According to transition-state theory on rev-vdW-DF2//r2SCAN+rVV10, the reaction MoCl5 → MoCl4* + Cl* at a full inhibitor layer of CF3C2H4SH (bound by CF3C2H4SH → C3H4SF3* + ½ H2; 5.9 per nm²) on bare (110) face of molybdenum (1.54 nm² surface unit cell, gas-phase pressure of 10 Pa) (remark: not checked against measurements; from a constrained structure, not a true saddle; the top may be a constrained point on the way into the layer; with estimated vibrations) has a log10 of the rate constant of the reaction from the adsorbed state in s⁻¹ (400 °C) of -31.3.

According to transition-state theory on rev-vdW-DF2//r2SCAN+rVV10, the reaction N-H* + Hf(MeCp)2Me(OMe) → N-Hf(MeCp)2Me* + MeOH (Hf(MeCp)2Me(OMe) = methoxo(methyl)bis(methylcyclopentadienyl)hafnium) on Si(100)(2×1) saturated with one NH₂/H pair per dimer (all NH₂ on one side of the row) (1.18 nm² surface unit cell, gas-phase pressure of 10 Pa) (remark: this method missed its lab check on sticking probabilities; a lower path may exist; crowded by its periodic images; with estimated vibrations) has a log10 of the rate constant of the reaction from the adsorbed state in s⁻¹ (250 °C) of 1.2.

At the transition-state theory on optB88-vdW//r2SCAN+rVV10 level, the reaction HfCp2Cl2 → C10H9Cl2Hf* + H* (by C-H scission; HfCp2Cl2 = dichlorobis(cyclopentadienyl)hafnium) at a full inhibitor layer of (dimethylamino)trimethylsilane (bound by SiMe3(NMe2) → SiC5H14N* + ½ H2; 2.0 per nm²) on bare W(110) (1.48 nm² cell, gas at 10 Pa) (remark: not checked against measurements; from a constrained structure, not a true saddle; the inhibitors move aside, over an unknown barrier; the top may be a constrained point on the way into the layer; with estimated vibrations) shows a log10 of the rate constant of the reaction from the adsorbed state in s⁻¹ (250 °C) of 5.2 and a log10 of the reverse rate constant in s⁻¹ (250 °C) of 2.6.

According to transition-state theory on rev-vdW-DF2//r2SCAN+rVV10, the reaction HfI4 → HfI3* + I* at a full inhibitor layer of butylphosphonic acid (bound by BuPO3H2 → PC4H10O3* + ½ H2; 5.4 per nm²), less one molecule per cell, on bare (111) face of copper (1.48 nm² surface unit cell, gas-phase pressure of 10 Pa) (remark: not checked against measurements; a lower path may exist; from a constrained structure, not a true saddle; the inhibitors move aside, over an unknown barrier; the reference layer relaxed to a lower form; the top may be a constrained point on the way into the layer; with estimated vibrations) has a log10 of the rate constant of the reaction from the adsorbed state in s⁻¹ (250 °C) of -12.6.

According to transition-state theory on optB88-vdW//r2SCAN+rVV10, the reaction [C4H9O3P]* + Ru(tmm)(CO)3 → [C4H9O3P]Ru(tmm)(CO)2* + CO (Ru(tmm)(CO)3 = tricarbonyl(trimethylenemethane)ruthenium) at a full inhibitor layer of butylphosphonic acid (bound by BuPO3H2 → PC4H10O3* + H*; 2.8 per nm²), less one molecule per cell, on model of the native oxide film on cobalt, wurtzite CoO(0001) with bridging OH at a surface density of 5.7 nm⁻² (1.40 nm² surface unit cell, gas-phase pressure of 10 Pa) (remark: not checked against measurements; an unconfirmed saddle; this method nearly closes the oxide's gap; with estimated vibrations) has a log10 of the rate constant of the reaction from the adsorbed state in s⁻¹ (250 °C) of -4.7.

According to transition-state theory on optB88-vdW//r2SCAN+rVV10, the reaction Ru(tmm)(CO)3 → Ru(tmm)(CO)2* + CO (Ru(tmm)(CO)3 = tricarbonyl(trimethylenemethane)ruthenium) at a full inhibitor layer of aniline (bound by aniline + OH* → C6H6N* + H2O; 4.3 per nm²) on a-InGaZnO₄ with an OH site density of 6.9 sites/nm² (1.16 nm² surface unit cell, gas-phase pressure of 10 Pa) (remark: not checked against measurements; from a constrained structure, not a true saddle; one patch of a glass that a learned potential made; the slab has a lower form; with estimated vibrations) has a log10 of the rate constant of the reaction from the adsorbed state in s⁻¹ (250 °C) of -29.4.

At the transition-state theory on rev-vdW-DF2//r2SCAN+rVV10 level, the reaction O-H* + Hf(MeCp)2Me(OMe) → O-Hf(MeCp)2Me* + MeOH (Hf(MeCp)2Me(OMe) = methoxo(methyl)bis(methylcyclopentadienyl)hafnium) on dried amorphous SiO2, with strained, exposed Si and 1.4 free OH per nm² (1.45 nm² cell, gas at 10 Pa) (remark: this method missed its lab check on sticking probabilities; one patch of a glass that a learned potential made; the slab has a lower form; with estimated vibrations) shows a log10 of the rate constant of the reaction from the adsorbed state in s⁻¹ (250 °C) of 1.3.

At the transition-state theory on optB88-vdW//r2SCAN+rVV10 level, the reaction [C7H5O2]* + Hf(NMe2)4 → NMe2* + [C7H5O2]Hf(NMe2)3* (Hf(NMe2)4 = tetrakis(dimethylamido)hafnium) at a full inhibitor layer of benzoic acid (bound by PhCOOH + OH* → C7H5O2* + H2O; 5.0 per nm²), less one molecule per cell, on amorphous HfO2 with 6.7 OH per nm² (1.19 nm² cell, gas at 10 Pa) (remark: not checked against measurements; from a constrained structure, not a true saddle; one patch of a glass that a learned potential made; with estimated vibrations) shows a log10 of the rate constant of the reaction from the adsorbed state in s⁻¹ (250 °C) of -29.1.

At the transition-state theory on HSE06-D3(BJ)//r2SCAN+rVV10 level, the reaction O-H* + MoCp2H2 → O-MoH2(C5H5)* + CpH (MoCp2H2 = bis(cyclopentadienyl)dihydridomolybdenum) on amorphous Ta2O5 with 4.7 OH per nm² (1.27 nm² cell, gas at 10 Pa) (remark: r2SCAN+rVV10 missed its lab check on sticking probabilities; one patch of a glass that a learned potential made; the slab has a lower form; with estimated vibrations) shows a log10 of the rate constant of the reaction from the adsorbed state in s⁻¹ (250 °C) of -9.8.

According to transition-state theory on rev-vdW-DF2//r2SCAN+rVV10, the reaction Hf(MeCp)2Me2 → C14H19Hf* + H* (by C-H scission, with the H going to the surface's N; Hf(MeCp)2Me2 = dimethylbis(methylcyclopentadienyl)hafnium) on clean TiN(100) (1.78 nm² surface unit cell, gas-phase pressure of 10 Pa) (remark: this method missed its lab check on sticking probabilities; with estimated vibrations) has a log10 of the rate constant of the reaction from the adsorbed state in s⁻¹ (250 °C) of 1.8.

At the transition-state theory on optB88-vdW//r2SCAN+rVV10 level, the reaction Hf(NMe2)4 → C8H23HfN4* + H* (by C-H scission; Hf(NMe2)4 = tetrakis(dimethylamido)hafnium) at a full inhibitor layer of butanethiol (bound by BuSH → C4H9S* + H*; 2.5 per nm²) on clean TiC(100) (1.21 nm² surface unit cell, gas-phase pressure of 10 Pa) (remark: not checked against measurements; an unconfirmed saddle; with estimated vibrations) shows a log10 of the rate constant of the reaction from the adsorbed state in s⁻¹ (250 °C) of 0.2.

According to transition-state theory on optB88-vdW//r2SCAN+rVV10, the reaction [C2H2O2]H* + RuO4 → [C2H2O2]ORuO2(OH)* at a full inhibitor layer of acetic acid (bound by AcOH → C2H3O2* + ½ H2; 7.6 per nm²) on bare Ru(0001) (1.57 nm² cell, gas at 10 Pa) (remark: not checked against measurements; each molecule is taken to wait as the bound ion; from a constrained structure, not a true saddle; the adsorbed precursor is ionized, so this holds only at about one per cell; with estimated vibrations) has a log10 of the rate constant of the reaction from the adsorbed state in s⁻¹ (250 °C) of -1.9 and a log10 of the forward rate per site in s⁻¹, ignoring the reverse reaction (250 °C) of -2.9.

At the transition-state theory on rev-vdW-DF2//r2SCAN+rVV10 level, the reaction Ru(EtCp)(NC4H4) → C11H12NRu* + H* (by C-H scission; Ru(EtCp)(NC4H4) = (ethylcyclopentadienyl)(pyrrolyl)ruthenium) on bare (111) face of platinum (1.07 nm² surface unit cell, gas-phase pressure of 10 Pa) (remark: this method missed its lab check on sticking probabilities; a lower, reacted state exists; its electronic state is in doubt) shows a log10 of the rate constant of the reaction from the adsorbed state in s⁻¹ (250 °C) of 12.3, a log10 of the reverse rate constant in s⁻¹ (250 °C) of 6.1 and a log10 of the reaction probability per collision (250 °C) of 0.0.

At the transition-state theory on rev-vdW-DF2//r2SCAN+rVV10 level, the reaction Hf(NMe2)4 → Hf(NMe2)3* + NMe2* (Hf(NMe2)4 = tetrakis(dimethylamido)hafnium) at a full inhibitor layer of butanal (bound by butanal → C4H7O* + ½ H2; 6.1 per nm²) on bare Co(0001) (1.47 nm² cell, gas at 10 Pa) (remark: not checked against measurements; a structure isn't fully relaxed; from a constrained structure, not a true saddle; with estimated vibrations) shows a log10 of the rate constant of the reaction from the adsorbed state in s⁻¹ (250 °C) of -50.3.

According to transition-state theory on rev-vdW-DF2//r2SCAN+rVV10, the reaction MoO2Cl2 → MoO2Cl* + Cl* on Ge(100)-(2×1), with one H on each dimer atom (1.28 nm² cell, gas at 10 Pa) (remark: this method missed its lab check on sticking probabilities; a lower path may exist; with estimated vibrations) has a log10 of the rate constant of the reaction from the adsorbed state in s⁻¹ (250 °C) of -2.5.

According to transition-state theory on rev-vdW-DF2//r2SCAN+rVV10, the reaction O-[C6H11]* + Hf(NMe2)4 → O-Hf(NMe2)3* + [C6H11]NMe2 (Hf(NMe2)4 = tetrakis(dimethylamido)hafnium) at a full inhibitor layer of 3-hexyne (bound by hexyne + H* → C6H11*; 2.7 per nm²), less one molecule per cell, on amorphous MoO3 with 4.1 OH per nm² (a model of molybdenum's native oxide) (1.46 nm² cell, gas at 10 Pa) (remark: not checked against measurements; from a constrained structure, not a true saddle; its electronic state is in doubt; one patch of a glass that a learned potential made; with estimated vibrations) has a log10 of the rate constant of the reaction from the adsorbed state in s⁻¹ (250 °C) of -2.3.

According to transition-state theory on optB88-vdW//r2SCAN+rVV10, the reaction O-H* + SiHCl3 → O-SiCl3* + H2 on a-Al₂O₃ with an OH site density of 7.2 sites/nm² (1.11 nm² surface unit cell, gas-phase pressure of 10 Pa) (remark: r2SCAN+rVV10 missed its lab check on sticking probabilities; a higher saddle may lie on the way; includes a surface proton's move; one patch of a glass that a learned potential made; other bonds change too; the slab has a lower form) has a log10 of the rate constant of the reaction from the adsorbed state in s⁻¹ (250 °C) of 6.5.

At the transition-state theory on optB88-vdW//r2SCAN+rVV10 level, the reaction HfCl4 → HfCl3* + Cl* at a full inhibitor layer of butanethiol (bound by BuSH → C4H9S* + ½ H2; 7.0 per nm²), less one molecule per cell, on bare Rh(111) (0.99 nm² cell, gas at 10 Pa) (remark: not checked against measurements; from a constrained structure, not a true saddle; its electronic state is in doubt; r2SCAN+rVV10's magnetism here may be an artefact; the inhibitors move aside, over an unknown barrier; the reference layer relaxed to a lower form; the top may be a constrained point on the way into the layer; with estimated vibrations) shows a log10 of the rate constant of the reaction from the adsorbed state in s⁻¹ (250 °C) of -20.9.

According to transition-state theory on optB88-vdW//r2SCAN+rVV10, the reaction O-H* + Ru(C6H6)(chd) → O-Ru(chd)(C6H6·H)* (Ru(C6H6)(chd) = (benzene)(1,3-cyclohexadiene)ruthenium) on hydroxylated (-111) surface of monoclinic ZrO₂, with 4.5 bridging OH groups per nm² (1.33 nm² surface unit cell, gas-phase pressure of 10 Pa) (remark: r2SCAN+rVV10 missed its lab check on sticking probabilities; a higher saddle may lie on the way; a lower path may exist; with estimated vibrations) has a log10 of the rate constant of the reaction from the adsorbed state in s⁻¹ (250 °C) of -7.6.

At the transition-state theory on optB88-vdW//r2SCAN+rVV10 level, the reaction N-H* + Hf(OtBu)4 → N-Hf(OtBu)3* + tBuOH (Hf(OtBu)4 = tetrakis(tert-butoxo)hafnium) on a-Si₂N₂O with NH₂, OH and NH surface densities of 1.7, 3.4 and 3.4 nm⁻² (1.18 nm² surface unit cell, gas-phase pressure of 10 Pa) (remark: r2SCAN+rVV10 missed its lab check on sticking probabilities; a lower, reacted state exists; crowded by its periodic images; its edge-sharing tetrahedra may be unusually reactive; one patch of a glass that a learned potential made; the slab has a lower form; with estimated vibrations) shows a log10 of the rate constant of the reaction from the adsorbed state in s⁻¹ (250 °C) of 7.1.

At the transition-state theory on HSE06-D3(BJ)//r2SCAN+rVV10 level, the reaction O-H* + MoCl5 → O-MoCl4* + HCl at a full inhibitor layer of acetic acid (bound by AcOH + OH* → C2H3O2* + H2O; 3.4 per nm²), less one molecule per cell, on W native oxide, modeled as a-WO₃ with 4.1 OH/nm² (1.46 nm² surface unit cell, gas-phase pressure of 10 Pa) (remark: not checked against measurements; an unconfirmed saddle; its electronic state is in doubt; may be too low, as electrons probably enter the slab's coarsely sampled conduction band; one patch of a glass that a learned potential made; with estimated vibrations) shows a log10 of the rate constant of the reaction from the adsorbed state in s⁻¹ (400 °C) of 0.9.

At the transition-state theory on optB88-vdW//r2SCAN+rVV10 level, the reaction RuCpEt(CO)2 → RuC9H10O2* (in which its C bonds to the surface's N; RuCpEt(CO)2 = dicarbonyl(cyclopentadienyl)(ethyl)ruthenium) on bare c-TaN(100) (distorted) (1.54 nm² surface unit cell, gas-phase pressure of 10 Pa) (remark: r2SCAN+rVV10 missed its lab check on sticking probabilities; a structure isn't fully relaxed; its electronic state is in doubt; the ideal slab's distortion is peculiar to this cell; with estimated vibrations) shows a log10 of the rate constant of the reaction from the adsorbed state in s⁻¹ (250 °C) of 3.4.

According to transition-state theory on optB88-vdW//r2SCAN+rVV10, the reaction [C5H7O2]* + TiCl4 → Cl* + [C5H7O2]TiCl3* at a full inhibitor layer of acetylacetone (enol) (bound by Hacac + OH* → C5H7O2* + H2O; 2.0 per nm²), less one molecule per cell, on a-TiO₂ with an OH site density of 4.1 sites/nm² (1.46 nm² surface unit cell, gas-phase pressure of 10 Pa) (remark: not checked against measurements; from a constrained structure, not a true saddle; one patch of a glass that a learned potential made; with estimated vibrations) has a log10 of the rate constant of the reaction from the adsorbed state in s⁻¹ (250 °C) of 6.6.

At the transition-state theory on optB88-vdW//r2SCAN+rVV10 level, the reaction N-H* + Hf(NMe2)4 → N-Hf(NMe2)3* + HNMe2 (Hf(NMe2)4 = tetrakis(dimethylamido)hafnium) at a full inhibitor layer of octylphosphonic acid (bound by OctPO3H2 + NH2* → PC8H18O3* + NH3; 4.3 per nm²), less one molecule per cell, on amorphous Si3N4 with 4.3 NH2 and 4.3 NH per nm² (1.16 nm² cell, gas at 10 Pa) (remark: not checked against measurements; from a constrained structure, not a true saddle; its edge-sharing tetrahedra may be unusually reactive; one patch of a glass that a learned potential made; the reference layer relaxed to a lower form; the slab has a lower form; with estimated vibrations) shows a log10 of the rate constant of the reaction from the adsorbed state in s⁻¹ (250 °C) of -44.3.